Simulation summary

splitting of Ti(CH3)2Cl2* into Ti(CH3)Cl2* and CH3* on the Al3Ti(110) surface with aluminum as the outermost layer by rev-vdW-DF2 (remark: the saddle has no imaginary mode on a rigid slab) → r(Ti···C) of the scissile bond in the transition structure 3.73 Å, net atomic Bader charges summed over the adsorbate in the transition state -1.80 e, zero-point vibrational energy correction to the forward reaction barrier -0.05 eV
near-interface V_O at Si(001)/SiO2, interface model 2, 1.4 Å into the Si from interface 1, total charge 0, reaction: Si-Si + HF → Si-F + H-Si by HISS (remark: one path at one site in one model; may include a change elsewhere in the stack; not checked against measurements) → E_TS − E_IS 1.76 eV, barrier height for the reverse reaction 2.17 eV, energy difference between final and initial states, E_f − E_i -0.41 eV
dissociation of adsorbed SiF4 into adsorbed SiF3 and F on Si-precovered Ir(211) (16.4 Si atoms per nm²), slab area 1.09 × 10⁻¹⁴ cm² per cell by RPBE//rev-vdW-DF2 (remark: not checked against measurements; the surface itself rearranges; the layer rearranges into a lower form than its reference; the layer is metastable) → reaction energy with each species adsorbed separately -0.60 eV
amorphous In-Zn oxide (In:Zn = 2:1), nearest metal to an H on metal at interstitial H (charge -1) by HSE06 on r2SCAN geometries (remark: such values missed their lab check; a learned potential made the glass; most sites probably have a lower form) → ⁶⁷Zn nuclear quadrupole coupling constant C_Q (mean absolute value, 4 sites with Zn in that position) 20.4 MHz, ⁶⁷Zn C_Q magnitude (min of 4 Zn sites) 16.7 MHz, unsigned ⁶⁷Zn QCC (C_Q), max. over 4 Zn sites 23.7 MHz, 1σ dispersion in the magnitude of C_Q (e²qQ/h) for ⁶⁷Zn over 4 zinc sites 2.9 MHz
gaseous Ru(dmbd)(CO), name: carbonyl(2,3-dimethylbutadiene)ruthenium by ωB97M-V//ωB97X-D3(BJ) → weight of Ru-centered 4d orbitals in the relaxed anion's excess-electron orbital 52 %, weight of C-centered 2p orbitals in the relaxed anion's excess-electron orbital 33 %, weight of O-centered 2p orbitals in the relaxed anion's excess-electron orbital 4 %, fraction of the relaxed anion's excess-electron orbital outside the occupied free-atom shells 6 %, rms radius of the added electron's orbital at the anion equilibrium geometry 1.9 Å
a-GaZnO (Ga:Zn = 1:2), Zn atom (bonded to 4 O; 3.51 Å from the defect) at an O vacancy holding one H (charge -1; as H on metal; the missing O was bonded to 2 Ga and 1 Zn; nearest metals Zn at 1.6 Å, Ga at 1.8 Å, Zn at 3.0 Å, Ga at 3.2 Å and Zn at 3.3 Å) by HSE06 on r2SCAN geometries (remark: such values missed their lab check; a learned potential made the glass; metals trap two of the electrons, and in HSE06 such forms are almost never as stable as charge +1; the sign means little, as η is near 1) → C_Q(⁶⁷Zn) -23.3 MHz
a-InGaZnO4 (cooling rate 270 K/ps), Zn atom (bonded to 4 O at 1.99 to 2.05 Å), pristine structure from quench run 4 by HSE06 on r2SCAN geometries (remark: such values missed their lab check; a learned potential made the glass) → C_Q(⁶⁷Zn) 23.0 MHz
monoclinic HfO2 (space group P21/c, no. 14), point defect Cr(Hf), M_tot = 3 μ_B at q = -1, M_tot = 4 μ_B at q = -2 by DD-r2SCAN + one-dimensional multiphonon theory with HSE06 coupling (remark: one vibration describes it poorly; from an extrapolated curve; other routes probably dominate; such values missed their lab check badly, and real capture can be far faster) → electron trapping cross-section at room temperature, direct multiphonon mechanism, trap charge -1 before capture 9.7e-18 cm²
surface reaction WO2I_ads → WOI_ads + O_ads on single-crystal W(110) by harmonic transition-state theory on r2SCAN+rVV10//rev-vdW-DF2 (remark: the same calculation in rev-vdW-DF2 missed its lab check on barriers; the saddle has no imaginary mode on a rigid slab) → log10 k_fwd (s⁻¹) at 200 °C 8.7, log10 k_fwd (s⁻¹) at 300 °C 9.3, log10 k_fwd (s⁻¹) at 400 °C 9.8, log10 of the reverse rate coefficient in s⁻¹ per surface site at 300 °C, for unit coverages of the reacting species -0.2
the gas-phase reaction BiMe2 → BiMe + Me by r2SCAN-D4//PBE0-D3(BJ) (remark: not checked against measurements) → reaction enthalpy for bond cleavage at 298 K 150.4 kJ mol⁻¹
amorphous HfAl2O5, reaction Hf-O + HF → Hf-F + H-O of one molecule with one Hf-O bond, at one 2.12 Å bond picked as typical, with the attacked Hf bonded to 8 O, and the leaving O to 3 Hf at angles of 90° and 95° to the bond by rev-vdW-DF2 on r2SCAN+rVV10 geometries (remark: the same calculation in r2SCAN+rVV10 missed its lab check on reaction energies; a learned potential made the glass; other bonds change too; the search is unsure in glasses with a metal; the molecule falls apart with no barrier) → overall reaction energy from the free gas molecule and guest-free glass to the product (negative if downhill) -0.10 eV
splitting of surface-bound SiH2Cl2 into adsorbed SiHCl2 and one hydrogen adatom on the silicon-terminated (111) face of C54-structure TiSi2 precovered with 8.8 extra silicon atoms per square nanometer, slab area 1.36 × 10⁻¹⁴ cm² per cell by optB88-vdW//rev-vdW-DF2 (remark: the same calculation in rev-vdW-DF2 missed its lab check on clean surfaces' barriers) → barrier height from the adsorbed reactant to the transition state 0.97 eV, reverse activation barrier from the separately adsorbed products 1.45 eV, E_TS relative to the gas-phase reactant 0.52 eV
Ti2N (space group P42/mnm, no. 136), F at a vacancy trap on the Ti sublattice, F coordinated by 5 Ti and 2 N by r2SCAN+rVV10 on rescaled r2SCAN geometries (remark: not checked against measurements) → interstitial F–vacancy binding energy without zero-point correction (positive = attractive) 1.31 eV, trapping energy of interstitial fluorine at the vacancy (positive if trapping is favourable, including r2SCAN zero-point energy) 1.32 eV
Si2N2O with an amorphous structure, reaction Si-O + HF → Si-F + H-O of one molecule with one Si-O bond, one representative site, d(Si–O) = 1.61 Å, ∠Si–O–Si = 122°, attacked Si bound to 3 O + 1 N, leaving O to 2 Si by r2SCAN+rVV10 (remark: a learned potential made the glass; the attacked bond doesn't fully break) → ΔZPE of reaction (vs. free molecule + bare glass) 0.09 eV
Pca2₁ ZrO2 with 6.25% Ge on the cation sites, (001) film, -1% biaxial strain, Zr30Ge2O64 SQS cell, homogeneous polarization switching with polar and spacer layers interchanged by r²SCAN (remark: not checked against measurements) → ΔE_sw (switching barrier) 17.6 meV per formula unit, ΔE(reversed − initial), same dopant site occupancy 0.0 meV per formula unit, P_s along c (ΔP/2) 44.4 μC/cm2
bond scission of adsorbed SiI3N(CH3)2 that gives N(CH3)2* and SiI3* on Si-terminated MoSi2(112) with the tetragonal crystal structure by rev-vdW-DF2 (remark: not checked against measurements) → reaction energy with each species adsorbed separately -1.10 eV
gas-phase dissociative ionization e⁻ + ZnMe(iBu) → ZnMe⁺ + iBu + 2 e⁻ by B2GP-PLYP-D3(BJ)//ωB97X-D3(BJ) (remark: not checked against measurements) → thermochemical onset at 0 K 10.18 eV
substrate-free 1L 2H-WSe2 containing an intralayer Mo interstitial by HSE06 (remark: the same atoms are lower as another defect; such sites, shapes and spins missed their lab check) → spin magnetic moment per supercell, charge state +2 0.0 μ_B, d_min(Mo–W) in charge state +2 2.42 Å, Mo Bader charge, charge state +2 0.76 e, spin magnetic moment per supercell, charge state +1 1 μ_B, d_min(Mo–Se) in charge state +1 2.50 Å, Mo Bader charge, charge state +1 0.80 e
α-cristobalite SiO2(101) with 4.9 single silanols per nm², reaction O-MoOCl3* + H2S → O-MoOCl2(SH)* + HCl (co-reactant's ligand exchange; following O-H* + MoOCl4 → O-MoOCl3* + HCl; the grafted Mo is bonded to one O of the surface), 1.63 nm² cell by transition-state theory on rev-vdW-DF2//r2SCAN+rVV10 (remark: r2SCAN+rVV10 missed its lab check on barriers; the products lie above the transition state) → log10[k(300 °C)/s⁻¹], starting from the adsorbed state 8.5, log10[k(400 °C)/s⁻¹], starting from the adsorbed state 9.0
La-doped ZnO (P63mc, 6.25% of Zn sites substituted, 2.6×10²¹ cm⁻³), periodic charge-neutral doping, pristine r2SCAN lattice constants, SOC not included by HSE06 on r2SCAN geometries (remark: not checked against measurements) → E_v(doped) − E_v(undoped) for the lowest sublevel of the split edge -0.601 eV, Bloch spectral weight of the lowest level of the split VBM 7 %, doping-induced shift of the second-lowest sublevel of the split valence band edge 0.016 eV, spectral weight w of the second-lowest-lying state split from the VB edge 75 %
SiI2CH3(a) → SiICH3(a) + I(a) on the Si-terminated (10-12) face of NbSi2 by r2SCAN+rVV10//rev-vdW-DF2 (remark: not checked against measurements) → reaction energy with each species adsorbed separately -0.67 eV
gaseous Al(dmae)3, dmae: 2-dimethylaminoethoxo by PBE0-D3(BJ) → molecular dipole moment 0.68 D, orbital energy of the HOMO -6.11 eV, calculated E_LUMO − E_HOMO 5.91 eV, ZPE correction to the electronic energy 1149.5 kJ mol⁻¹, standard molar entropy at 298 K 643 J/(mol K), harmonic wavenumber of the strongest infrared band 1168 cm-1
bare α-Al2O3(0001) slab, ordered monolayer of the thiol C12H10S (R-SH → RS* + H*, R = biphenyl-4-yl, H* on a surface anion) by optB88-vdW on rev-vdW-DF2 geometries (remark: not checked against measurements; a small difference, which magnifies errors) → incremental reaction energy per added molecule (2.56 → 3.41 nm⁻², negative if exothermic) -2.6 eV, incremental reaction energy per added molecule (3.41 → 5.11 nm⁻², negative if exothermic) -2.0 eV
an isolated pair of neutral Sc and Rb atoms, lowest electronic state found, spin-unrestricted by scalar-relativistic r2SCAN → ⟨S**2⟩ at r = 1.2 Å 1.00, ⟨S**2⟩ at r = 1.3 Å 2.09, ⟨S**2⟩ at r = 1.4 Å 2.01, ⟨S**2⟩ at r = 1.5 Å 2.01, ⟨S**2⟩ at r = 1.6 Å 2.03, ⟨S**2⟩ at r = 1.8 Å 2.04
Si(111), with one H on each top Si atom, etch step (*Si)3Si• + NF3(g) → (*Si)3SiF + NF2(g) (the dangling bond taking F from NF3), 1.15 nm² cell by r2SCAN+rVV10 (remark: not checked against measurements) → adsorption energy E_ads before reaction (negative = exothermic) -0.17 eV, reaction energy from separated reactants to separated products -3.25 eV, energy of reaction from infinitely separated reactants to surface-bound products prior to desorption -3.38 eV, desorption energy E_des of the volatile product 0.14 eV
beta-Si3N4 (space group P63/m), C on Si's site, charge +1, spin 1/2, about Cs symmetry, nucleus: N with 2 Si at 1.72 to 1.73 Å, with the most spin by DD-PBE0 on HSE06 geometries → a_iso(¹⁴N) 24.5 MHz, b(¹⁴N) in A∥ = a + 2b 37.5 MHz, quadrupolar coupling constant C_Q for nitrogen-14 5.11 MHz, local spin population from Voronoi analysis 0.787 electrons
Cu(111) without adsorbates, one impact of a neutral 50 eV Ar atom, incident along the normal, aimed at a point 0.1 Å from the middle of the widest gap between the top atoms, on a line that passes 1.36 Å from Cu at the top and 1.47 Å from Cu at the top, slab at 0 K by r2SCAN molecular dynamics (remark: one trajectory, not a mean) → max. Ar depth relative to the highest host atom (positive below, negative above) 1.82 Å, r_min(projectile–Cu) over the trajectory 1.53 Å, highest single-atom copper recoil energy in the target 7.80 eV
a single W adatom on Au(111) by transition-state theory on PBEsol with r2SCAN+rVV10's prefactor (remark: the same calculation in r2SCAN+rVV10 missed its lab check on barriers; the adatom is metastable, as it's lower once it enters or rearranges the surface; the prefactor is assumed, and may be tenfold off) → exchange rate per path with a surface atom at 25 °C 6.3e+07 s⁻¹, exchange rate per path with a surface atom at 100 °C 5e+08 s⁻¹, exchange rate per path with a surface atom at 250 °C 5.2e+09 s⁻¹, exchange rate per path with a surface atom at 400 °C 1.9e+10 s⁻¹
adsorbed SiH3SiH2 on Sc–Si-terminated ScSi(010) (lattice constants ordered c < a < b) by rev-vdW-DF2 (remark: this method missed its lab check) → formation energy relative to SiH4(g) and H2(g) -1.70 eV
beta-Ga2O3 (space group C2/m, no. 12), point defect Be(Ga), 4i site, CN = 4 (O), mean d = 1.85 Å by HSE06 (remark: a charge may not be stable; the carriers may be the host's own; the host's gap may be too narrow; not checked against measurements) → (+/2+) defect level above the top of the valence band 0.34 eV, (+/2+) defect level below the bottom of the conduction band 3.88 eV
clean InP(001)-2×4 with mixed dimers, neutral Mg atom on In's site, 2.77 nm² cell by r2SCAN+rVV10 → mean Mg–host bond length with Mg in the top atomic layer 3.04 Å, mean length of the Mg atom's bonds to the host (in the second atomic layer (a fourfold site next to one cation)) 2.85 Å, mean length of the Mg atom's bonds to the host (in the second atomic layer (a fourfold site next to two cations)) 2.72 Å, mean length of the Mg atom's bonds to the host (in the second atomic layer (a threefold site next to one cation)) 2.64 Å, mean length of the Mg atom's bonds to the host (in the fourth atomic layer) 2.57 Å, average bond length between a Mg atom in the sixth atomic layer and its host neighbors 2.53 Å
Hf-doped wurtzite ZnO with Hf on 4.17% of cation sites and charge-compensating vacancies on 4.17% of cation sites, fully relaxed Zn44Hf2O48 supercell, one special quasi-random structure by LDA (remark: not checked against measurements) → electromechanical coupling coefficient k_t² 6.8 %